Calculated properties

tetradymite (Bi2Te2S) by AMSET without the carriers' screening of phonons (r2SCAN's bands fitted to HSE06's, with spin-orbit coupling) => Seebeck coefficient with 10¹⁹ holes per cm³ at 600 K by AMSET 170 μV/K, rate at which polar phonons scatter holes in the pure crystal at 600 K 133.4 per ps, conductivity with 10¹⁹ holes per cm³ at 600 K by AMSET 58 S/cm
tetragonal Hg4BeSe5 (I-4, no. 82) by r2SCANh => energy of formation -0.4 eV per atom
hexagonal SrPtAs (P6_3/mmc, no. 194) by r2SCAN+rVV10 => shear modulus 36 GPa, Young's modulus 94 GPa
monoclinic Li2SnSe3 (Cc, no. 9) by r2SCAN's bands fitted to HSE06's (with spin-orbit coupling) => band gap of the bands used, in HSE06 with spin-orbit coupling 2.09 eV
monoclinic V5C2(11-1) surface (C2/m, no. 12) by DFT-r2SCAN => work function 3.9 eV
tetragonal AgMg2GaTe4 (I-42m, no. 121) by DFT-r2SCAN => lattice thermal conductivity in r2SCAN at 300 K in the best direction 2.72 W/(m K)
orthorhombic La3Si4 (Immm, no. 71) by DFT-r2SCAN => energy of formation -0.8 eV per atom
cubic ScNi2Ga (Fm-3m, no. 225) by DFT-r2SCAN => bulk modulus 147 GPa
hexagonal Nb3C (P6_322, no. 182) by DFT-r2SCAN => volume 15 Å³ per atom
hexagonal HfTaPd6 (P6_3/mmc, no. 194) by r2SCAN, with independent particles => film's extinction coefficient k at 365 nm 3.56, film's refractive index n at 365 nm 2.95
tetragonal MgBeSi2P4 (I-4, no. 82) by a model fitted to full electron-phonon transport (PBEsol, on bands fitted to HSE06's) => best power factor with electrons, as a mean over directions, by a model fitted to full matrix elements 18 μW/(cm K²)
trigonal SiAs4Te7 (P-3m1, no. 164) by r2SCAN+D4 => volume 28 Å³ per atom
tetragonal Ag2CdO4(001) surface (I4_1/amd, no. 141) by DFT-r2SCAN => surface energy 0.5 J/m²
Ho3TlN (Pm-3m), (100) surface by DFT-r2SCAN => surface energy 1.2 J/m²
AlTaO4 (Pbcn), (001) surface by r2SCAN+rVV10 => surface energy 1.6 J/m²
Ca6Mg2N (Fm-3m) by DFT-r2SCAN => volume 30 Å³ per atom